the aqueous oxidation of the Si-C bond of SiF3-CH3 (a cluster model of a low-k organosilicate) by H2SO5 (3 further explicit waters, etchant at 1 mol/L, its parts already together, multistep oxidation) was studied in ωB97M-V/SMD//B3LYP-D4 (remark: this method missed its lab check; probably too high, as this functional overestimates saddles with a long O-O bond), where its electronic energy of the second transition state relative to the separated reactants (C-O forms, Si-C breaks, O-O breaks and H transfer) equals 102.0 kJ/mol. Within r2SCAN+rVV10, In-doped tetragonal (P42/nmc) HfO₂ with In on 6.25% of cation sites and compensating vacancies on 1.56% of O sites (cell and ions relaxed to zero stress, single Hf₃₀In₂O₆₃ SQS cell) (remark: the tetragonal cell is distorted, and is tetragonal only on average) is found to have a mean net Bader charge of In of 2.00 e, a mean net Bader charge of Hf of 2.73 e and a mean net Bader charge of O of -1.36 e. an antiparallel-stacked HfSe₂ bilayer (interlayer sliding, AbC AcB → AbC BaC) (biaxial strain of -2%, stacking sequence read from the bottom up, capital letters denote anions) was studied in rev-vdW-DF2 (remark: not checked against measurements; rough, as the gap is nearly or fully closed), where its change in the potential step ΔV = V(vacuum above) − V(vacuum below) equals -188.5 mV and its reversible 2D polarisation P⊥ (half the absolute change in perpendicular dipole moment per unit area) equals 0.834 pC/m. Within HSE06 at r2SCAN's lattice, a Si–Si defect pair (SiHf–SiHf) in monoclinic hafnium oxide in P2₁/c (charge -2, C1 symmetry, local vibrational mode: the 2nd highest of 2, mainly a stretch of O-Si) (remark: its lab check passed, but had no case like this; may lie within the host's longitudinal optical band) is found to have a harmonic vibrational frequency of 867 cm-1. Within HSE, an aluminum–nitrogen divacancy (VAl–VN) in w-aluminum nitride (charge +3, spin 3/2, about Cs symmetry, nucleus: Al with 4 N at 1.87 to 1.89 Å, 1.89 Å from the atom with the most spin, mean of 2 alike, the lower in isotropic coupling's size of 2 such) (remark: a state with opposed spins is lower; the ground state is unsure) is found to have an aluminum-27 nuclear quadrupole coupling eQV_zz/h of 3.24 MHz, an asymmetry of the EFG tensor of 0.82, a N↑ − N↓ in the atom's Voronoi cell of 0.001 electrons, a PAW-sphere s spin population of the atom of -0.003 electrons, a p-projected spin magnetization within the atom's PAW sphere of -0.005 electrons and an integrated d spin density inside the atomic PAW sphere of 0.004 electrons. Within r²SCAN, an O atom (bonded to 3 Ga; 2.42 Å from the defect) at an O vacancy holding two H (charge +2; as one H on metal and a hydroxyl; the missing O was bonded to 2 Ga and 2 Zn; nearest metals Ga at 1.8 Å, Zn at 2.6 Å, Zn at 2.9 Å, Ga at 3.0 Å and Zn at 3.1 Å) in amorphous Ga-Zn oxide (Ga:Zn = 1:1) (remark: such values missed their lab check; a learned potential made the glass) is found to have a ¹⁷O quadrupolar coupling constant C_Q of 5.09 MHz and an asymmetry ηQ of the quadrupole coupling tensor of 0.45. Within LDA on r2SCAN+rVV10 geometries, an m-HfO₂ (-111) slab in vacuum (P21/c, 6 cation layers) (2 substitutional Lu (Hf site, second cation layer) and 1 V_O per 44 Å² supercell, clean slab) (remark: the same calculation in r2SCAN+rVV10 missed its lab check) is found to have a segregation energy from the film's middle (negative if favorable) of -0.265 eV per Lu. zinc blende AlN with Yb on 16.7% of the cation sites (stress-free, one quasi-random Al40Yb8N48 cell) was studied in HSE06 on r2SCAN+rVV10 geometries (remark: this method missed its lab check; 4f levels left out), where its computed bandgap (counting any defect levels) equals 4.16 eV. adsorbed WO(OH)Cl₂ on Si-terminated tetragonal WSi₂(112) was studied in RPBE//rev-vdW-DF2 (remark: the same calculation in rev-vdW-DF2 missed its lab check; the surface itself rearranges), where its E_form using solid W and HCl, H₂O and H₂ gases as references equals -1.87 eV. the gas-phase ligand exchange SiH2I2 + SiH2Cl2 → SiHClI2 + SiH3Cl was studied in PW6B95-D3(BJ)//ωB97X-D3(BJ) (remark: not checked against measurements), where its molar reaction enthalpy ΔrH at T = 298 K equals 5.1 kJ/mol. The reaction Si-Si + HF → Si-F + H-Si of one molecule with one Si-Si bond in amorphous hydrogenated silicon carbide (a-SiC:H) containing 42 at.% hydrogen (Si₄₀C₄₄H₆₀ model) (minimum over the sampled bonds of this type) was studied in PBE0-D3(BJ) on r2SCAN+rVV10 geometries (remark: the same calculation in r2SCAN+rVV10 missed its lab check on reaction energies; the glass is a bond-switching model), where its E(product) − E(empty glass) − E(free molecule) equals -1.92 eV. Within RPBE//r2SCAN+rVV10, H2 adsorbed on bare Rh(111) slab (cell footprint 0.99 nm²) (remark: not checked against measurements; its electronic state is in doubt; r2SCAN+rVV10's magnetism here may be an artefact; the adsorbed molecule has a nearly broken bond) is found to have a molecular adsorption energy, E(surface + molecule) − E(surface) − E(molecule) of -0.21 eV. Within ωB97M-V/SMD//B3LYP-D4, the aqueous silicon oxynitride etch step in which water breaks the Si-O bond of the model cluster Si(NH₂)₃-OSiH₃ with the help of H₃PO₄ (1 M etchant, 3 more waters treated explicitly, associative channel) (remark: this method missed its lab check) is found to have an electronic energy of the exit-channel complex relative to the separated-reactant asymptote of -129.8 kJ/mol. Within rev-vdW-DF2, the band of the N-H stretch of hydrogen-bonded NH bonded to two Si (mixed with the O-H stretch of hydrogen-bonded OH bonded to Si; the higher in wavenumber of 2 such; one mode per cell) on a-Si₂N₂O with NH₂, OH and NH surface densities of 1.7, 3.4 and 3.4 nm⁻² (cell covering 1.2 square nanometres) (remark: not checked against measurements; one small patch, and a learned potential made the glass) is found to have an out-of-plane IR intensity per cell of 0.4 km/mol. Within ωB97M-V//ωB97X-D3(BJ), the gas-phase dissociative electron attachment e⁻ + BCl3(PMe3) → BCl2(PMe3) + Cl⁻ (remark: not checked against measurements) is found to have a thermodynamic threshold (T = 0 K) of 1.15 eV. Within rev-vdW-DF2//r2SCAN+rVV10, the ligand transfer O* + SO2Cl2 → O-SO2Cl* + Cl*, which hands Cl to a top Cu atom (originally bonded to 1 O) on clean (111) surface of Cu₂O (simulation cell with a 1.24 nm² cross-section parallel to the surface) (remark: not checked against measurements) is found to have a ΔE_rxn (separated reactants → product) of -2.41 eV. Within transition-state theory with Eckart tunneling on ωB97M-V//ωB97X-D3(BJ), the vapor-phase ligand metathesis of TaCl₅ with Al(C₂H₅)₃ giving Ta(C₂H₅)Cl₄ and Al(C₂H₅)₂Cl (remark: not checked against measurements; overstated, as the saddle lies below the reactants) is found to have a log10 of the high-pressure-limit rate constant (cm³ molecule⁻¹ s⁻¹) at 100 °C of -9.6, a log10 of the high-pressure-limit rate constant (cm³ molecule⁻¹ s⁻¹) at 200 °C of -9.6, a log10 of the high-pressure-limit rate constant (cm³ molecule⁻¹ s⁻¹) at 300 °C of -10.0 and a log10 of the high-pressure-limit rate constant (cm³ molecule⁻¹ s⁻¹) at 400 °C of -10.8. Within r2SCAN+rVV10, a P substitutional on As (PAs) in zinc-blende indium arsenide is found to have a QTAIM charge of the P atom with the defect in the 0 charge state of -0.95 e. gaseous PbEt was studied in PBE0-D3(BJ), where its dipole moment equals 0.08 D, its ε_HOMO equals -4.42 eV, its computed HOMO-LUMO energy gap equals 1.79 eV, its zero-point energy (ZPE) equals 165.0 kJ/mol, its standard molar entropy at 298 K equals 316 J/(mol K) and its wavenumber of the strongest IR-active mode in the harmonic approximation equals 3016 cm-1. Within ωB97M-V//ωB97X-D3(BJ), the gas-phase abstraction Ir(MeCp)(cod) + CH3 → Ir(cyclo[C(CH2)CHCHCHCH])(cod) + CH4 (cod: 1,5-cyclooctadiene) (remark: this method missed its lab check on activation energies) is found to have a doublet TS enthalpy relative to isolated reactants (T = 298 K) of 43.5 kJ/mol. An In atom (bonded to 5 O at 2.04 to 2.24 Å) in indium gallium oxide (amorphous, 2 In per 1 Ga) (defect-free, melt-quenched sample 1) was studied in r²SCAN (remark: such values missed their lab check, which had only other elements; a learned potential made the glass), where its QCC C_Q for In-115 equals 218 MHz and its asymmetry ηQ of the quadrupole coupling tensor equals 0.58. O at an interstitial site (Oᵢ) in GeSi₃ in P-4m2 (chemically ordered alloy) was studied in r2SCAN with HSE06 band edges (remark: a further charge may be stable; a lower state may be missing; this method missed its lab check), where its sole stable charge state equals 0.00 e. P adsorbed on Ru(0001) (most favorable site, 1.7 P atoms nm⁻²) was studied in RPBE on rescaled rev-vdW-DF2 geometries (remark: the same calculation in rev-vdW-DF2 missed its lab check on pure metals), where its adsorption energy for PH₃(g) + * → P* + 3/2 H₂(g) (negative if exothermic) equals -1.79 eV. Within ωB97M-V/C-PCM//B3LYP-D4, the aqueous cleavage of the Si-N bond of Si(NHSiH3)3-NH2 (a cluster model of silicon nitride) by water (helped by NH3) (3 further explicit waters, etchant at 1 mol/L, associative path) (remark: this method missed its lab check; ωB97M-V's Si-N barriers are far below those from measured etch rates) is found to have a Gibbs free energy barrier at 25 °C (largest rise from the reactants or any preceding minimum) of 81.4 kJ/mol and a base-10 logarithm of the per-bond Eyring rate in s⁻¹ at 25 °C and an etchant concentration of 1 mol L⁻¹ of -1.5. the gas-phase dissociative ionization e⁻ + BCl(NH3) → BCl + NH3⁺ + 2 e⁻ was studied in PBE0-D3(BJ)//ωB97X-D3(BJ) (remark: not checked against measurements), where its thermodynamic threshold (T = 0 K) equals 10.40 eV. Within rev-vdW-DF2 on r2SCAN+rVV10 geometries, one W atom on free-standing monolayer 1H-MoS₂ with one S vacancy in the top face, under 6% biaxial tensile strain (remark: the same calculation in r2SCAN+rVV10 missed its lab check) is found to have a binding strength at the deepest site, measured from the isolated atom (positive if bound) of 6.99 eV, an ETS (through-sheet penetration, free atom = 0) of -5.78 eV, a ΔE at the most stable site, relative to an adatom on the defect-free sheet of -0.92 eV and a saddle-point energy for permeation through the sheet, relative to an adatom on the pristine sheet of 0.29 eV. Within DD-r2SCAN, a N–Si defect pair (NO–SiHf) in HZO in Pc (alloy with ordered site occupancies, energetically preferred defect structure taken separately for each charge) (remark: the supercell may bias an open shell's anisotropy; not checked against measurements) is found to have a strain derivative of the defect formation energy, dE_f/dε, for biaxial tension in the (001) plane, q = +2, EF at the VBM of -75 meV/% and a ∂E_form/∂ε for [100] uniaxial loading with free lateral relaxation, tensile strain positive, charge +2, Fermi energy at the VBM of -108 meV/%. C on O's site in β-Ga2O3 in C2/m (charge -1, at a 3-fold site of O, Cs symmetry, local vibrational mode: the 2nd highest of 2) was studied in PBEsol at r2SCAN's lattice (remark: its lab check passed, but had no case like this), where its harmonic vibrational frequency equals 837 cm-1. cleavage of the Si(O)H–H bond in gas-phase Si(O)H₂ was studied in r2SCAN-D4//ωB97X-D3(BJ) (remark: not checked against measurements), where its 0 K bond dissociation energy equals 3.32 eV. Within r2SCAN-D4//ωB97X-D3(BJ), the gas-phase ion-pair formation e⁻ + AlHMe → AlMe⁺ + H⁻ + e⁻ (remark: not checked against measurements) is found to have a thermodynamic threshold (T = 0 K) of 9.08 eV. [Sn(C₂O₄)(H₂O)₂] (solvent: water) (distorted seesaw, singlet, ligand bound by 2 carboxyl O; ligand, in any protonation state: oxalate) was studied in B3LYP-D4/C-PCM with no outer waters, where its oxygen–hydrogen bond length for the most positive hydrogen equals 0.972 Å, its zero-point vibrational energy equals 191.6 kJ/mol and its CN of Sn equals 4. Within ωB97M-V//ωB97X-D3(BJ), gaseous In(MeCp) (name: (methylcyclopentadienyl)indium) (remark: more diffuse functions might bind the anion more; the ion is at best metastable) is found to have an In 5p character of the excess-electron orbital in the relaxed anion of 91 %, a C 2p character of the excess-electron orbital in the relaxed anion of 5 % and an rms radius of the added electron's orbital at the anion equilibrium geometry of 3.2 Å.